Calculated properties

the gas-phase ligand exchange Ru(CH3)Cp(CO)2 + Al(CH3)3 → Ru(CH3)2(CO)2 + Al(CH3)2Cp was studied in ωB97M-V//ωB97X-D3(BJ) (remark: not checked against measurements), where its ΔH_r(T = 298 K) equals 210.4 kJ mol⁻¹, its ΔG_r at 1 bar and 100 °C equals 198.8 kJ mol⁻¹, its ΔG_r at 1 bar and 200 °C equals 195.3 kJ mol⁻¹, its ΔG_r at 1 bar and 300 °C equals 191.8 kJ mol⁻¹ and its ΔG_r at 1 bar and 400 °C equals 188.2 kJ mol⁻¹.

Within r²SCAN-D4//ωB97X-D3(BJ), the oxidative addition RhH(PF3)3(g) + SiH4(g) → RhH2(SiH3)(PF3)3(g) (remark: the same calculation in ωB97M-V missed its lab check on transition metals' reaction enthalpies) is found to have a ΔH_r(T = 298 K) of -98.5 kJ mol⁻¹.

Within PBE0-D3(BJ)//ωB97X-D3(BJ), the gas-phase oxidative addition Ir(CH2CHCH2)(CO)3 + H2 → IrH2(CH2CHCH2)(CO)3 (remark: the same calculation in ωB97M-V missed its lab check on transition metals' reaction enthalpies) is found to have a ΔH_r(T = 298 K) of -7.6 kJ mol⁻¹.

the homogeneous gas-phase protolytic reaction between TiBr3I and HI producing TiBr2I2 and HBr was studied in ωB97M-V//ωB97X-D3(BJ) (remark: this method missed its lab check on transition metals' reaction enthalpies), where its ΔH_r(T = 298 K) equals 13.2 kJ mol⁻¹, its ΔG_r at 1 bar and 100 °C equals 12.7 kJ mol⁻¹, its ΔG_r at 1 bar and 200 °C equals 12.8 kJ mol⁻¹, its ΔG_r at 1 bar and 300 °C equals 12.8 kJ mol⁻¹ and its ΔG_r at 1 bar and 400 °C equals 12.9 kJ mol⁻¹.

the gas-phase addition Mo((CH3)3CN)2Cl2 + H2 → MoH((CH3)3CNH)((CH3)3CN)Cl2 was studied in PW6B95-D3(BJ)//ωB97X-D3(BJ) (remark: not checked against measurements), where its ΔH_r(T = 298 K) equals 17.1 kJ mol⁻¹.

the gas-phase ligand-exchange reaction PtF6 + SiH3N(CH3)2 → Pt(N(CH3)2)F5 + SiH3F was studied in ωB97M-V//ωB97X-D3(BJ) (remark: not checked against measurements; spin-contaminated; a species has a lower, rearranged form; strong spin-orbit coupling is left out), where its ΔH_r(T = 298 K) equals -407.2 kJ mol⁻¹, its ΔG_r at 1 bar and 100 °C equals -402.0 kJ mol⁻¹, its ΔG_r at 1 bar and 200 °C equals -400.7 kJ mol⁻¹, its ΔG_r at 1 bar and 300 °C equals -399.5 kJ mol⁻¹ and its ΔG_r at 1 bar and 400 °C equals -398.3 kJ mol⁻¹.

the gas-phase ligand exchange RuHCl(CO)3 + SiH4 → RuH2(CO)3 + SiH3Cl was studied in ωB97M-V//ωB97X-D3(BJ) (remark: not checked against measurements), where its ΔH_r(T = 298 K) equals 4.4 kJ mol⁻¹, its ΔG_r at 1 bar and 100 °C equals -1.6 kJ mol⁻¹, its ΔG_r at 1 bar and 200 °C equals -3.6 kJ mol⁻¹, its ΔG_r at 1 bar and 300 °C equals -5.7 kJ mol⁻¹ and its ΔG_r at 1 bar and 400 °C equals -7.9 kJ mol⁻¹.

gas-phase ligand exchange between TaF5 and In(CH3)3 to form Ta(CH3)F4 and In(CH3)2F was studied in CCSD(T)//ωB97X-D3(BJ) (remark: not checked against measurements), where its ΔH_r(T = 298 K) equals 49.1 kJ mol⁻¹.

Within PW6B95-D3(BJ)//ωB97X-D3(BJ), BBr3 + Si2Cl6 → BBr2SiCl3 + SiBrCl3 (silylation, gas phase) (remark: not checked against measurements) is found to have a ΔH_r(T = 298 K) of -8.7 kJ mol⁻¹.

Within r²SCAN-D4//ωB97X-D3(BJ), the gas-phase silylation Ir(EtCp)(CO)2 + SiH4 → Ir(SiH3)(CO)2 + EtCpH (EtCpH: 1-ethylcyclopentadiene) (remark: not checked against measurements) is found to have a ΔH_r(T = 298 K) of 137.8 kJ mol⁻¹.

the homogeneous gas-phase protolytic reaction between SiH2IOCH3 and CH3OH producing SiH2(OCH3)2 and HI was studied in CCSD(T)//ωB97X-D3(BJ), where its ΔH_r(T = 298 K) equals -27.8 kJ mol⁻¹.

gas-phase ligand exchange between BBr(CH2CH3)2 and Zn(C2H5)2 to form B(CH2CH3)3 and Zn(C2H5)Br was studied in ωB97M-V//ωB97X-D3(BJ) (remark: not checked against measurements), where its ΔH_r(T = 298 K) equals -97.3 kJ mol⁻¹, its ΔG_r at 1 bar and 100 °C equals -89.4 kJ mol⁻¹, its ΔG_r at 1 bar and 200 °C equals -87.3 kJ mol⁻¹, its ΔG_r at 1 bar and 300 °C equals -85.1 kJ mol⁻¹ and its ΔG_r at 1 bar and 400 °C equals -83.0 kJ mol⁻¹.

the gas-phase protolysis Ta(NH2)Cl4 + NH3 → Ta(NH2)2Cl3 + HCl was studied in r²SCAN-D4//ωB97X-D3(BJ) (remark: the same calculation in ωB97M-V missed its lab check on transition metals' reaction enthalpies), where its ΔH_r(T = 298 K) equals 48.1 kJ mol⁻¹.

gas-phase protolytic ligand exchange between Co(CH2CHCH2)(CO)3 and (CH3)2NNH2 forming Co(CH3N(CH3)NH)(CO)3 and CH3CHCH2 was studied in r²SCAN-D4//ωB97X-D3(BJ) (remark: the same calculation in ωB97M-V missed its lab check on transition metals' reaction enthalpies), where its ΔH_r(T = 298 K) equals 15.1 kJ mol⁻¹.

Within CCSD(T)//ωB97X-D3(BJ), the homogeneous gas-phase protolytic reaction between SiCl2(OH)2 and H2O producing SiCl(OH)3 and HCl is found to have a ΔH_r(T = 298 K) of -22.7 kJ mol⁻¹.

the oxidative addition RhCl3(g) + CH4(g) → RhH(CH3)Cl3(g) was studied in ωB97M-V//ωB97X-D3(BJ) (remark: this method missed its lab check on transition metals' reaction enthalpies; a ground state's spin is unsure; a species has a lower, rearranged form; a species is a high-lying triplet, not what would really form), where its ΔH_r(T = 298 K) equals 115.6 kJ mol⁻¹, its ΔG_r at 1 bar and 100 °C equals 160.5 kJ mol⁻¹, its ΔG_r at 1 bar and 200 °C equals 172.4 kJ mol⁻¹, its ΔG_r at 1 bar and 300 °C equals 184.0 kJ mol⁻¹ and its ΔG_r at 1 bar and 400 °C equals 195.3 kJ mol⁻¹.

the homogeneous gas-phase protolytic reaction between Ti(CH3)Cl3 and N2H4 producing Ti(NH2NH)Cl3 and CH4 was studied in PW6B95-D3(BJ)//ωB97X-D3(BJ) (remark: the same calculation in ωB97M-V missed its lab check on transition metals' reaction enthalpies), where its ΔH_r(T = 298 K) equals -159.4 kJ mol⁻¹.

Within ωB97M-V//ωB97X-D3(BJ), the homogeneous gas-phase protolytic reaction between SiF3I and HI producing SiF2I2 and HF is found to have a ΔH_r(T = 298 K) of 77.7 kJ mol⁻¹, a ΔG_r at 1 bar and 100 °C of 77.5 kJ mol⁻¹, a ΔG_r at 1 bar and 200 °C of 77.6 kJ mol⁻¹, a ΔG_r at 1 bar and 300 °C of 77.6 kJ mol⁻¹ and a ΔG_r at 1 bar and 400 °C of 77.7 kJ mol⁻¹.

Within ωB97M-V//ωB97X-D3(BJ), the gas-phase ligand exchange WH2(CH3)4 + SiH4 → WH3(CH3)3 + SiH3CH3 (remark: not checked against measurements) is found to have a ΔH_r(T = 298 K) of -57.4 kJ mol⁻¹, a ΔG_r at 1 bar and 100 °C of -61.0 kJ mol⁻¹, a ΔG_r at 1 bar and 200 °C of -62.2 kJ mol⁻¹, a ΔG_r at 1 bar and 300 °C of -63.4 kJ mol⁻¹ and a ΔG_r at 1 bar and 400 °C of -64.7 kJ mol⁻¹.

Within r²SCAN-D4//ωB97X-D3(BJ), gas-phase ligand exchange between GeH3CH3 and Al(CH3)3 to form GeH2(CH3)2 and AlH(CH3)2 (remark: not checked against measurements) is found to have a ΔH_r(T = 298 K) of 16.8 kJ mol⁻¹.

VOCl3(g) + HN(CH3)2(g) → VO(N(CH3)2)Cl2(g) + HCl(g) was studied in PW6B95-D3(BJ)//ωB97X-D3(BJ) (remark: the same calculation in ωB97M-V missed its lab check on transition metals' reaction enthalpies), where its ΔH_r(T = 298 K) equals -18.0 kJ mol⁻¹.

gas-phase ligand exchange between MoHCl3 and BH3 to form MoH2Cl2 and BH2Cl was studied in r²SCAN-D4//ωB97X-D3(BJ) (remark: not checked against measurements), where its ΔH_r(T = 298 K) equals 45.6 kJ mol⁻¹.

Within PW6B95-D3(BJ)//ωB97X-D3(BJ), the homogeneous gas-phase protolytic reaction between HfF4 and H2O2 producing Hf(OOH)F3 and HF (remark: the same calculation in ωB97M-V missed its lab check on transition metals' reaction enthalpies) is found to have a ΔH_r(T = 298 K) of 28.6 kJ mol⁻¹.

the gas-phase abstraction Pt(CH3)2(cod) + NH2 → Pt(CH2)(CH3)(cod) + NH3 (cod: 1,5-cyclooctadiene) was studied in PBE0-D3(BJ)//ωB97X-D3(BJ) (remark: the same calculation in ωB97M-V missed its lab check on transition metals' reaction enthalpies), where its ΔH_r(T = 298 K) equals -44.4 kJ mol⁻¹.

Within PBE0-D3(BJ)//ωB97X-D3(BJ), the gas-phase protolysis Mo((CH3)3CN)2Cl2 + HCOOH → Mo((CH3)3CN)2(HCOO)Cl + HCl (remark: the same calculation in ωB97M-V missed its lab check on transition metals' reaction enthalpies) is found to have a ΔH_r(T = 298 K) of 29.1 kJ mol⁻¹.

Within PW6B95-D3(BJ)//ωB97X-D3(BJ), the vapor-phase protolysis MoO2I2 + (CH3)3CNH2 -> MoO2((CH3)3CNH)I + HI (remark: the same calculation in ωB97M-V missed its lab check on transition metals' reaction enthalpies) is found to have a ΔH_r(T = 298 K) of 19.7 kJ mol⁻¹.

the gas-phase ligand exchange HfF4 + Ga(CH3)3 → Hf(CH3)F3 + Ga(CH3)2F was studied in PW6B95-D3(BJ)//ωB97X-D3(BJ) (remark: not checked against measurements), where its ΔH_r(T = 298 K) equals 78.7 kJ mol⁻¹.

Within r²SCAN-D4//ωB97X-D3(BJ), the gas-phase protonolysis Sn(N(CH3)2)4 + N2H4 → Sn(N(CH3)2)3(NH2NH) + HN(CH3)2 is found to have a ΔH_r(T = 298 K) of 1.9 kJ mol⁻¹.

the gas-phase protolysis Ti(CH3O)I3 + CH3OH → Ti(CH3O)2I2 + HI was studied in ωB97M-V//ωB97X-D3(BJ) (remark: this method missed its lab check on transition metals' reaction enthalpies), where its ΔH_r(T = 298 K) equals -20.1 kJ mol⁻¹, its ΔG_r at 1 bar and 100 °C equals -19.2 kJ mol⁻¹, its ΔG_r at 1 bar and 200 °C equals -18.8 kJ mol⁻¹, its ΔG_r at 1 bar and 300 °C equals -18.4 kJ mol⁻¹ and its ΔG_r at 1 bar and 400 °C equals -18.0 kJ mol⁻¹.

the gas-phase reaction Ta(N(CH3)2)5 + SiH3OH → Ta(N(CH3)2)4(OSiH3) + HN(CH3)2 (second reactant: a molecular model of a lone silanol, in its smallest model; surface modeled: silica) was studied in ωB97M-V//ωB97X-D3(BJ) (remark: not checked against measurements), where its ΔH_r(T = 298 K) equals -81.8 kJ mol⁻¹, its ΔG_r at 1 bar and 100 °C equals -90.4 kJ mol⁻¹, its ΔG_r at 1 bar and 200 °C equals -91.5 kJ mol⁻¹, its ΔG_r at 1 bar and 300 °C equals -92.3 kJ mol⁻¹ and its ΔG_r at 1 bar and 400 °C equals -92.8 kJ mol⁻¹.

Within CCSD(T)//ωB97X-D3(BJ), gas-phase protolytic ligand exchange between Ga(CH3)3 and (CH3)3CNH2 forming Ga((CH3)3CNH)(CH3)2 and CH4 is found to have a ΔH_r(T = 298 K) of -71.6 kJ mol⁻¹.

the homogeneous gas-phase protolytic reaction between Ga(CH3O)F2 and CH3OH producing Ga(CH3O)2F and HF was studied in PW6B95-D3(BJ)//ωB97X-D3(BJ), where its ΔH_r(T = 298 K) equals 24.5 kJ mol⁻¹.